Calculated properties

Q: What does DFT (r2SCAN) give for alpha-alane (aluminum hydride) (uniaxially strained by -2% along [0001])?
A: The total energy per atom referenced to zero strain is 1.506 meV per atom and the uniaxial stress (tension positive) is -2.293 GPa.